Computed values

| compound | symmetry | case | theory | remark | ionization potential (IP) [eV] | experimental value |
|---|---|---|---|---|---|---|
| GaB2P3 | Imm2 | (100) surface, 10.1 Å film | r2SCAN | - | 5.6 | - |
| Bi3AsSe3 | P21/m | (010) surface, 4.2 Å film | PBEsol | - | 5.1 | - |
| ZnPS3 | P-1 | sheet, 2 layers | TM | - | 6.4 | - |
| hexagonal TbH3O3(0001) | P6_3/m | 8.8 Å film | r2SCAN | - | 2.4 | - |
| CuNiO2(100) | C2/m | 12.1 Å film | HSE06 | doubtful: this k-mesh is coarse for a metal | 5.9 | - |
| Cd3Zn3S4Se2(100) | C2 | 6.0 Å film | EV93 | - | 5.5 | - |
| CdInSbSe | - | (11-20) film, about 9 Å thick (on the ordered crystal's own axes) | r2SCAN | - | 5.3 | - |
| Te2SeO7 | - | vanadium-for-Te substitution in a sheet, 1 in 8 | r2SCAN | - | 7.4 | - |
| PtPS(001) | P2_13 | 11.6 Å film | TM | - | 5.3 | - |
| MgAgInSe3(010) | Cm | 8.5 Å film | LAK | - | 6.0 | - |
| Mg5Se4Te | I-4m2 | (100) surface, 8.6 Å film | HSE06 | - | 6.1 | - |
| WReS4 | - | two-dimensional crystal | HSE06 | - | 6.2 | - |
| InGa3Se4 | P2/m | two-dimensional crystal, 2 layers | r2SCAN+D4 | - | 5.8 | - |
| Cs2TiBr5I(100) | I4mm | 7.7 Å film | r2SCAN | - | 6.4 | - |
| Cd2OTe(110) | I-42d | 4.1 Å film | LDA | - | 5.9 | - |
| Te2As2Se | R-3m | two-dimensional crystal, 2 layers | PBEsol+D3(BJ) | - | 4.8 | - |
| CsCuF3(100) | P4/mbm | 9.7 Å film | HSE06 | doubtful: this k-mesh is coarse for a metal | 8.0 | - |
| MgCu2SiS4(100) | I-42m | 10.8 Å film | r2SCAN | - | 5.8 | - |
| CsBH4 | - | (001) thin film, about 14 Å thick (on the ordered crystal's own axes) | PBEsol+D3(BJ) | - | 6.4 | - |
| SnO2(001) | Pnma | 11.3 Å film | HISS | - | 10.1 | SnO2 (P42/mnm): ionisation energy 7.9 eV (valence band maximum relative to vacuum) |
| ScCuOS(100) | P4/nmm | 12.6 Å film | PBEsol | - | 4.4 | - |
| TeSe5 | C2 | (100) surface, 5.3 Å film | LDA | - | 6.0 | - |
| Cd5S2Se3 | Imm2 | (100) surface, 8.5 Å film | PBEsol | - | 5.8 | - |
| In4GaAs3Sb2(11-20) | R3m | 6.6 Å film | LDA | - | 5.0 | - |
| PdTl2Br2Cl4(101) | I4/mmm | 11.3 Å film | HSE06 | - | 7.5 | - |
| Ga2Al3P5 | C2 | (100) surface, 4.3 Å film | TASK | - | 5.9 | - |
| Ba4AsSe2(110) | Cmcm | 8.7 Å film | r2SCAN | - | 2.0 | - |
| InSbSe3 | Cmc2_1 | two-dimensional crystal, 1 layer | HSE06+D3 | - | 5.5 | - |
| Fr2Na3Br5 | C2/m | (010) surface, 4.7 Å film | PBEsol | - | 5.5 | - |
| Ga2Al2N3P(11-20) | R3m | 6.5 Å film | HSE06 | - | 5.4 | - |
| Na4TlI5(010) | Immm | 9.9 Å film | r2SCAN | - | 5.8 | - |
| LaPtI | - | two-dimensional crystal | PBEsol | - | 5.1 | - |